Calculated properties

tetragonal Ga5AuTe8 (space group No. 111) was studied in ωB97X, where its computed smallest direct gap equals 5.034 eV.
Within HSE06 hybrid DFT, rhombohedral MgSe (magnesium selenide) (space group No. 160) ([1-100] axis strained by +1.6%, remaining dimensions unchanged) is found to have a computed smallest direct gap of 3.547 eV. Measurements on unstrained MgSe (zinc blende, F-43m) find a band gap of 4.05 eV (300 K).